First-principles data

Within optB88-vdW//PBE0-D3(BJ), the gas-phase reaction AlHF2 → AlF + HF (remark: the same calculation in ωB97M-V missed its lab check) is found to have a molar reaction enthalpy at 298 K of 229.7 kJ/mol.

the reaction ZrCl4* + Si* → ZrCl3* + SiCl* on Si-terminated ZrSi2(021) (axes c < a < b) was studied in RPBE//rev-vdW-DF2 (remark: this method puts whole depositions too far uphill), where its reaction energy at infinite separation of the adsorbed species equals -0.59 eV.

Within r2SCAN ΔSCF on r2SCAN+rVV10 geometries, an O atom (in C13H17HfO; bonded to C and Hf) of the adsorbed product of the step Si-H* + Hf(MeCp)2Me(OMe) → Si-Hf(MeCp)2(OMe)* + CH4 on H-terminated Si(100)-(2×1) (one H per dimer atom) (surface coverage 0.85 nm⁻²) (remark: not checked against measurements; the product may have lower forms) is found to have a core-level O 1s binding-energy shift (relative to O bonded to C and Hf in gaseous Hf(MeCp)2Me(OMe)) of -0.23 eV, an initial-state part of the O 1s shift (relative to O bonded to C and Hf in gaseous Hf(MeCp)2Me(OMe)) of 1.15 eV and a final-state (screening) part of the O 1s shift (relative to O bonded to C and Hf in gaseous Hf(MeCp)2Me(OMe)) of -1.38 eV.

Within r2SCAN with HSE06 band edges, interstitial Cr in B1 MgO (remark: a lower state may be missing; less sure for a partly filled d or f shell; an unsure finite-size correction; the host's gap may be too narrow) is found to have a (+3/+2) thermodynamic transition level above the valence band edge of 3.07 eV and a (+3/+2) thermodynamic transition level below the conduction band edge of 3.47 eV.

Within optB88-vdW//r2SCAN+rVV10, the reaction SiMe3(NMe2) → SiMe3* + NMe2* (SiMe3(NMe2) = (dimethylamino)trimethylsilane) on bare WC(0001), ending in W (simulation cell cross-section 0.88 nm²) (remark: not checked against measurements) is found to have an annealed-surface reaction energy, separated reactants to adsorbed products of -2.00 eV.

Within HSE06 on r2SCAN+rVV10 geometries, wurtzite Al0.67Sc0.33N doped with Ti (6.25% of cation sites), charge-compensated by cation vacancies (2.08% of cation sites) (0 GPa, one Al28Sc16Ti3N48 quasirandom supercell, spatially uniform +P to −P switching through P6_3/mmc) is found to have a theoretical band gap Eg (at the transition state) of 2.61 eV.

the aqueous cleavage of the Hf-O bond of Hf(OH)3-OY(OH)2(H2O) (a cluster model of doped or mixed HfO2) by HF (extra explicit waters: 3, etchant: 1 M, path: new group binds to the metal first) was studied in PBE0-D3(BJ)/SMD//B3LYP-D4 (remark: this method missed its lab check; the change with temperature is unreliable; the metal has fewer neighbors than in many solids, so may react far more easily than its film; the metal may hold too few waters; ωB97M-V's barriers on metals are below measured ones; forms with a further bridge, which can be much lower, were left out), where its log₁₀(k_TST/s⁻¹) per bond (80 °C, [etchant] = 1 M) equals 4.7.

The band of the Ge-N stretch of N bonded to two C and Ge (mixed with the skeletal bend at N bonded to two C and Ge; one mode per cell) at the reacting site after the step Ge-H* + SiMe3(NMe2) → Ge-NMe2* + SiHMe3 on Ge(100)-(2×1), with one H on each dimer atom (1.3 nm² cell) was studied in DFT (PBEsol) (remark: the product may have lower forms), where its harmonic normal-mode frequency equals 545 1/cm.

Within r2SCAN meta-GGA, an O atom (neighbours Ga at 1.96 Å (which has 5 O), In at 2.07 Å (5 O), In at 2.12 Å (6 O); 3.97 Å from the defect) at an O vacancy (charge 0; the missing O was bonded to 2 Ga and 1 Zn; nearest metals Zn at 1.6 Å, Ga at 1.6 Å, Ga at 1.6 Å, Ga at 3.1 Å and Ga at 3.3 Å) in a-InGaZnO (In:Ga:Zn = 1:2:1) (remark: not checked against measurements; a learned potential made the glass; with the core hole its sign may differ) is found to have an O 1s binding energy shift in the initial-state approximation, relative to the O mean in the pristine film of -0.70 eV and an initial-state O 1s core-level binding energy shift relative to the same atom in the defect-free structure of -0.33 eV.

Within RPBE//rev-vdW-DF2, C2H6 adsorbed on the Ru (10-15) facet (remark: the same calculation in rev-vdW-DF2 missed its lab check) is found to have an adsorption energy, with more negative values meaning stronger binding of 0.13 eV and a formation energy with CH4(g) and H2(g) as reference states of 0.95 eV.

Within HSE06-D3(BJ)//r2SCAN+rVV10, the reaction [C2H3O2]* + Mo(PhEt)2 → [C2H3O2]Mo(PhEt)* + PhEt (Mo(PhEt)2 = bis(ethylbenzene)molybdenum) at a full inhibitor layer of acetic acid (bound by AcOH + OH* → C2H3O2* + H2O; 3.4 per nm²), less one molecule per cell, on a-SiO2 slab with 4.1 surface OH per nm² (simulation cell cross-section 1.45 nm²) (remark: not checked against measurements; one patch of a glass that a learned potential made; the separated products may be too high; the slab has a lower form) is found to have a reaction energy including product desorption, relative to the separated reactants of 1.85 eV.

Within PBE0-D3(BJ), the gas-phase reaction Hf(OMe)4(C2H4) → Hf(OMe)4 + C2H4 (remark: a ligand is only loosely held) is found to have a shortest Hf-C bond to the ligand that leaves, measured in the reactant before dissociation of 3.585 Å, a longest Hf-C bond length to the leaving ligand in the reactant of 3.591 Å, a total Wiberg-Mayer bond order to the leaving ligand of 0.04, a Σq_Bader over the atoms of the leaving ligand, reactant state of 0.01 e and a De (frozen fragment geometries) of 18 kJ/mol.

the P21/c monoclinic phase of HfO2 with Er dopants at 6.25% of cation sites and charge-neutralizing O vacancies at 1.56% of sites (lattice-matched to the polar phase's (001) plane under 0% biaxial strain, own minimum-energy orientation, cation disorder from a single Hf30Er2O63 SQS) was studied in r2SCAN+rVV10, where its Bader charge of Er (average) equals 2.20 e, its Bader charge of Hf (average) equals 2.72 e and its Bader charge of O (average) equals -1.36 e.

the Al vacancy on Al-terminated θ-CuAl2(110) (top atoms shifted to the lowest form found in the cut's own cell) was studied in RPBE + transition-state theory with r2SCAN vibrations (remark: the same calculation in r2SCAN missed its lab check on pure metals' adatoms; the path runs obliquely to this direction), where its log10 of the defect diffusion coefficient along [1-11] in cm²/s at 300 °C equals -7.8, its log10 of the surface-layer thickness–diffusivity product for mass transport (δD, cm^3 s^-1), 100 °C, along [1-11], at exact stoichiometry equals -23.5, its log10 of the surface-layer thickness–diffusivity product for mass transport (δD, cm^3 s^-1), 300 °C, along [1-11], at exact stoichiometry equals -19.0 and its log10 of the surface-layer thickness–diffusivity product for mass transport (δD, cm^3 s^-1), 400 °C, along [1-11], at exact stoichiometry equals -17.8.

An O atom (in CHO2; bonded to C, and to Mo of the surface; accepting an H bond from O) of reacted HCOOH (split into CHO2 (on Mo) and H (on O)) on Mo(110), with half a layer of O in threefold hollows (2×1) (coverage 0.89 per nm²) was studied in r2SCAN ΔSCF on r2SCAN+rVV10 geometries (remark: not checked against measurements; other products may be lower), where its ΔEB(O 1s) relative to C-bonded O in HCOOH gas with the surface's pre-adsorption work function added equals -1.63 eV, its initial-state O 1s chemical shift referenced to C-bonded O in the free HCOOH molecule, after adding the surface's pre-adsorption work function equals 1.97 eV and its final-state contribution to the O 1s core-level shift relative to O bonded to C in gas-phase HCOOH, with the work function of the adsorbate-free surface added equals -3.60 eV.

breakdown of CH3N(C)CHC already adsorbed on cobalt (0001) into CH3NC* and CHC* was studied in rev-vdW-DF2 (remark: this method missed its lab check), where its forward barrier Ea,fwd, referenced to the adsorbed reactant equals 1.18 eV.

the Σ3 (111)[1-10] symmetric tilt grain boundary in CsCl-type RuAl with interstitial F (1 solute atom per 0.62 nm²) was studied in RPBE (remark: not checked against measurements), where its E_seg,min (bulk interstitial reference in RuAl, negative = bound) equals -2.44 eV.

Within rev-vdW-DF2, Si2H6 adsorbed on the Cu (111) facet (remark: an adsorbate has partly split) is found to have a closest Si(ads)–Cu(surf) contact of 2.36 Å, a closest H(ads)–Cu(surf) contact of 1.73 Å, a longest Si-H bond length in the adsorbate of 1.61 Å and a Si–Si bond distance in the adsorbate of 2.90 Å.

interstitial B at the (112)[1-10] symmetric tilt grain boundary in C11b MoSi2 (solute coverage 4.89 atoms/nm²) was studied in r2SCAN + Landauer transport (remark: this method missed its lab check on pure metals' clean boundaries; the functionals differ widely on the added resistance; may not be converged; sensitive to the cell, as the crystal has few channels), where its ΔRA relative to the clean boundary equals -2.1 fΩ m², its area-normalized resistance equals 12.8 fΩ m², its R̄ equals 62.5 % and its Landauer conductance divided by cross-sectional area equals 0.04885 ×10¹⁵ S/m².

the gas-phase reaction Rh(allyl)(chd) → Rh(allyl) + chd (chd: 1,3-cyclohexadiene) was studied in CCSD(T)//PBE0-D3(BJ) (remark: not checked against measurements), where its bond dissociation enthalpy (BDE) at 298 K equals 249.3 kJ/mol.

the vapor-phase conversion of WCl6 and Si2H6 into WHCl5 and SiH3SiH2Cl by exchange of ligands was studied in transition-state theory with Eckart tunneling on CCSD(T)//ωB97X-D3(BJ) (remark: not checked against measurements; part of the path wasn't followed, so the barrier may be higher; its basis overbinds saddles with such heavy atoms, so the barrier is probably too low), where its common logarithm of the high-pressure limiting rate coefficient in cm³ molecule⁻¹ s⁻¹ at 100 °C equals -25.2, its common logarithm of the high-pressure limiting rate coefficient in cm³ molecule⁻¹ s⁻¹ at 200 °C equals -22.8, its common logarithm of the high-pressure limiting rate coefficient in cm³ molecule⁻¹ s⁻¹ at 300 °C equals -21.2 and its common logarithm of the high-pressure limiting rate coefficient in cm³ molecule⁻¹ s⁻¹ at 400 °C equals -20.0.

An O atom (in a molecule with no bond to the surface; bonded to C; accepting an H bond from N) of intact adsorbed acetic acid on β-Si3N4 (0001) with surface densities of 6.0 nm⁻² for NH2 and 6.0 nm⁻² for NH (surface coverage 0.67 nm⁻²) was studied in PBEsol ΔSCF on r2SCAN+rVV10 geometries (remark: its lab check passed, but had no case like this), where its BE(O 1s) relative to E_vac of the surface prior to adsorption (single-line experimental calibration) equals 535.88 eV.

Within r2SCAN+rVV10, the reaction Si-C + H2O → Si-OH + H-C of one molecule with one Si-C bond in SiCO glass without hydrogen (carbon content 9 at.%, represented by Si42C10O64) (at one 1.98 Å bond picked for a low product, with the attacked Si bonded to 3 O and 1 C, and the leaving C to 4 Si at angles of 108°, 108° and 120° to the bond) (remark: this method missed its lab check on reaction energies; the glass is a bond-switching model) is found to have a change in Gibbs free energy on reaction at 1 bar per gaseous species and 25 °C of -1.51 eV, a change in Gibbs free energy on reaction at 1 bar per gaseous species and 400 °C of -0.85 eV and a change in Gibbs free energy on reaction at 1 bar per gaseous species and 900 °C of -0.01 eV.

Within r2SCAN meta-GGA, an O atom (bonded to 2 In and 2 Ga; 3.18 Å from the defect) at an O vacancy (charge 0; the missing O was bonded to 2 In and 1 Ga; nearest metals Ga at 1.1 Å, In at 2.0 Å, In at 3.0 Å, Zn at 3.2 Å and In at 3.6 Å) in amorphous InGaZnO4 (cooled at 270 K/ps) (remark: not checked against measurements; a learned potential made the glass; includes a lasting rearrangement of the glass; with the core hole its sign may differ) is found to have an O 1s binding energy shift in the initial-state approximation, relative to the O mean in the pristine film of 0.27 eV and an initial-state O 1s core-level binding energy shift relative to the same atom in the defect-free structure of -0.18 eV.

the reaction [Au(NH3)3(H2O)]³⁺ ⇌ [Au(NH3)3(OH)]²⁺ + H⁺ in aqueous solution was studied in ωB97M-V/SMD//B3LYP-D4 with 12 explicit outer waters plus a DLPNO-CCSD(T) correction found without them (remark: the same calculation in ωB97M-V/SMD missed its lab check; the method's mean absolute error on like measurements is 1.9 log units), where its acidity constant pK_a at 25 °C equals -0.7.

Within LAK on r2SCAN geometries, a Zn atom (bonded to 4 O; 2.42 Å from the defect) at an O vacancy holding one H (charge +1; as H on metal; the missing O was bonded to 1 In and 3 Zn; nearest metals Zn at 1.7 Å, In at 2.2 Å, Zn at 2.4 Å, Zn at 2.5 Å and In at 3.3 Å) in amorphous indium-zinc oxide (1:1 In:Zn) (remark: such values missed their lab check; a learned potential made the glass) is found to have a ⁶⁷Zn quadrupole coupling constant (C_Q) of -16.0 MHz.

Within B2GP-PLYP-D3(BJ)//ωB97X-D3(BJ), the gas-phase dissociative electron attachment e⁻ + C4F10 → n-C3F7⁻ + CF3 (parent molecule: decafluorobutane) (remark: not checked against measurements) is found to have a thermodynamic threshold (T = 0 K) of 1.82 eV.

An O atom (neighbours Zn at 1.88 Å (which has 4 O), In at 2.02 Å (5 O), In at 2.12 Å (6 O); 3.77 Å from the defect) at an O vacancy holding one H (charge +1; as H on metal; the missing O was bonded to 1 In, 1 Ga and 2 Zn; nearest metals Zn at 1.9 Å, In at 2.0 Å, Ga at 2.9 Å, Zn at 3.5 Å and Zn at 3.6 Å) in a-InGaZnO (In:Ga:Zn = 5:1:6) was studied in HSE06 ΔSCF on r2SCAN geometries (remark: not checked against measurements; a learned potential made the glass; includes a lasting rearrangement of the glass; without the cell's charged background, about 0.2 eV higher per unit of positive charge), where its O 1s BE shift vs. mean O BE of the defect-free film equals -0.68 eV.

Within r2SCAN ΔSCF, an In atom (with a share of the trapped electrons; neighbours O at 2.13, 2.18, 2.25 and 2.30 Å; nearest metal In at 2.84 Å; 4.41 Å from the defect) at interstitial H (charge -1; as a hydroxyl; nearest metals In at 2.4 Å, In at 2.5 Å, In at 2.8 Å, In at 2.9 Å and In at 2.9 Å) in a-InGaZnO (In:Ga:Zn = 4:1:1) (remark: not checked against measurements; a learned potential made the glass; it may ionize in a larger cell; metals trap two of the electrons, and in HSE06 such forms are almost never as stable as charge +1; includes a lasting rearrangement of the glass; without the cell's charged background, about 0.2 eV higher per unit of positive charge) is found to have an In 3d BE shift vs. mean In BE of the defect-free film of -0.24 eV.

Within r2SCAN+rVV10 with HSE06 band edges, Cd-site Ni in wurtzite CdS in P63mc, No. 186 (each chemical potential set to the energy per atom of the pure element) (remark: not checked against measurements) is found to have a formation energy with the Fermi level at midgap of 1.25 eV and an equilibrium charge state for a mid-gap Fermi level of 0.00 e.

surface decomposition of SiHOH* to SiOH* + H* on the Si termination of Mo3Si(110) was studied in rev-vdW-DF2 (remark: this method missed its lab check; the top lies below the separated reactants or products), where its forward barrier Ea,fwd, referenced to the adsorbed reactant equals 0.20 eV.

Within ωB97M-V//ωB97X-D3(BJ), the formation of Zn(CH2)(CH3) and H2O from Zn(CH3)2 and OH via gas-phase abstraction is found to have a ΔH of reaction at 298 K of -70.3 kJ/mol, a ΔG_rxn (100 °C, 1 bar) of -75.2 kJ/mol, a ΔG_rxn (200 °C, 1 bar) of -76.6 kJ/mol, a ΔG_rxn (300 °C, 1 bar) of -78.0 kJ/mol and a ΔG_rxn (400 °C, 1 bar) of -79.4 kJ/mol.